Simulation summary

1. Rb2NiMnCl6 (P4/mmm), transition: Néel: r2SCAN+U+rVV10 fit to orders, mean field Néel temperature in the mean-field approximation from a fit to the energies of magnetic configurations 345 K
2. PbMn2O4 (Ama2), transition: Néel: r2SCAN+U+rVV10 fit to orders, mean field Néel temperature in the mean-field approximation from a fit to the energies of magnetic configurations 116 K
3. BaMnO2 (C2/c), transition: Néel: r2SCAN+U fit to orders Néel temperature in the mean-field approximation from a fit to the energies of magnetic configurations 467 K, paramagnetic Curie temperature θp by total-energy mapping of magnetic orders -537 K, magnon band width W_mag (fit to spin configurations) 50 meV, spin-wave speed c from a spin model fitted to the energies of magnetic orderings 23.2 km s⁻¹
4. KBiFe2O5 (P4/mmm), transition: Néel: r2SCAN+U fit to orders, mean field Néel temperature in the mean-field approximation from a fit to the energies of magnetic configurations 1073 K
5. RbCoO2 (I-42d), transition: Néel: r2SCAN+U fit to orders Néel temperature in the mean-field approximation from a fit to the energies of magnetic configurations 1158 K, paramagnetic Curie temperature θp by total-energy mapping of magnetic orders -1452 K, magnon band width W_mag (fit to spin configurations) 150 meV, spin-wave speed c from a spin model fitted to the energies of magnetic orderings 47.3 km s⁻¹
6. zinc-blende manganous sulfide, transition: Néel: r2SCAN+rVV10 fit to orders, mean field Néel temperature in the mean-field approximation from a fit to the energies of magnetic configurations 485 K
7. CuFeVS4 (P-42c), transition: Néel: r2SCAN fit to orders Néel temperature in the mean-field approximation from a fit to the energies of magnetic configurations 94 K, paramagnetic Curie temperature θp by total-energy mapping of magnetic orders -138 K, magnon band width W_mag (fit to spin configurations) 15 meV, spin-wave speed c from a spin model fitted to the energies of magnetic orderings 12.2 km s⁻¹
8. SrMn2P2 (I4/mmm), transition: Néel: r2SCAN fit to orders, mean field Néel temperature in the mean-field approximation from a fit to the energies of magnetic configurations 1630 K
9. perovskite potassium trifluorocobaltate(II), transition: Néel: r2SCAN+U fit to orders, mean field Néel temperature in the mean-field approximation from a fit to the energies of magnetic configurations 193 K
10. CrH(NH2)2 (C2/c), transition: Néel: r2SCAN+rVV10 fit to orders, mean field Néel temperature in the mean-field approximation from a fit to the energies of magnetic configurations 655 K
11. Ni4CoO5 (I4/m), transition: Néel: r2SCAN+U fit to orders, mean field Néel temperature in the mean-field approximation from a fit to the energies of magnetic configurations 462 K
12. CsNaFe2O4 (P21), transition: Néel: r2SCAN fit to orders, mean field Néel temperature in the mean-field approximation from a fit to the energies of magnetic configurations 1885 K
13. Na2RuTaO6 (P21/c), transition: Néel: r2SCAN fit to orders Néel temperature in the mean-field approximation from a fit to the energies of magnetic configurations 277 K, paramagnetic Curie temperature θp by total-energy mapping of magnetic orders -741 K, magnon band width W_mag (fit to spin configurations) 88 meV, spin-wave speed c from a spin model fitted to the energies of magnetic orderings 51.3 km s⁻¹
14. Rb2NiCrCl6 (I4/mmm), transition: Néel: r2SCAN+U+rVV10 fit to orders, mean field Néel temperature in the mean-field approximation from a fit to the energies of magnetic configurations 294 K
15. Gd2LuAlS6 (P21/c), transition: Néel: r2SCAN fit to orders, mean field Néel temperature in the mean-field approximation from a fit to the energies of magnetic configurations 3 K
16. SrNi2F6 (I-42m), transition: Néel: r2SCAN+U fit to orders, mean field Néel temperature in the mean-field approximation from a fit to the energies of magnetic configurations 236 K
17. rock-salt nickelous oxide, transition: Néel: r2SCAN+U fit to orders, mean field Néel temperature in the mean-field approximation from a fit to the energies of magnetic configurations 456 K
18. TlCoCl3 (thallium cobalt trichloride) (Pnma), transition: Néel: r2SCAN+U+rVV10 fit to orders Néel temperature in the mean-field approximation from a fit to the energies of magnetic configurations 299 K, paramagnetic Curie temperature θp by total-energy mapping of magnetic orders -357 K, magnon band width W_mag (fit to spin configurations) 52 meV, spin-wave speed c from a spin model fitted to the energies of magnetic orderings 22.2 km s⁻¹
19. Fe2O(PO4) (I41md), transition: Néel: r2SCAN+U fit to orders Néel temperature in the mean-field approximation from a fit to the energies of magnetic configurations 878 K, paramagnetic Curie temperature θp by total-energy mapping of magnetic orders 505 K, magnon band width W_mag (fit to spin configurations) 217 meV, spin-wave speed c from a spin model fitted to the energies of magnetic orderings 10.2 km s⁻¹
20. BaMn3CuAs3 (Cmmm), transition: Néel: r2SCAN fit to orders, mean field Néel temperature in the mean-field approximation from a fit to the energies of magnetic configurations 1194 K
21. Li2GeIrO6 (Pnn2), transition: Néel: r2SCAN fit to orders Néel temperature in the mean-field approximation from a fit to the energies of magnetic configurations 296 K, paramagnetic Curie temperature θp by total-energy mapping of magnetic orders -359 K, magnon band width W_mag (fit to spin configurations) 53 meV, spin-wave speed c from a spin model fitted to the energies of magnetic orderings 35.3 km s⁻¹
22. MnWO4 (manganese tungsten oxide) (F-43m), transition: Néel: r2SCAN+U fit to orders, mean field Néel temperature in the mean-field approximation from a fit to the energies of magnetic configurations 13 K
23. Pb2VTcO6 (P4/mbm), transition: Néel: r2SCAN+U fit to orders Néel temperature in the mean-field approximation from a fit to the energies of magnetic configurations 1589 K, paramagnetic Curie temperature θp by total-energy mapping of magnetic orders -1194 K, magnon band width W_mag (fit to spin configurations) 348 meV, spin-wave speed c from a spin model fitted to the energies of magnetic orderings 72.3 km s⁻¹
24. KMnCl3 (potassium manganese trichloride) (I4/mcm): r2SCAN+U+rVV10 fit to orders, mean field Néel temperature in the mean-field approximation from a fit to the energies of magnetic configurations 137 K